compound; symmetry; case; functional; remark; HSE06 frequency of the most intense Raman mode in the 120–400 cm⁻¹ range [cm^-1]
Zn2GeSe4; I-42m; window: 120 400; HSE06; with a line 93% as strong at 134 cm⁻¹; 212